Computed values

Cu2Ni3Y (space group P6/mmm), (0001) biaxial strain, ε = +1.5% by DFT-HSE06 => atomic volume 14.1 Å^3/atom
Ag3CrSe4 (space group P-43m) by PET-OMat-S (machine-learned potential) (remark: without LO-TO splitting) => ω_max(Γ) 269 cm^-1
RbScTe2 (space group P6_3/mmc) by PET-MAD-S 1.6 (machine-learned potential) => atomic volume 34.2 Å^3/atom
Hf2SSe2Te (space group P3m1), [11-20] axis strained uniaxially by -0.75% by rVV10 => atomic volume 26.2 Å^3/atom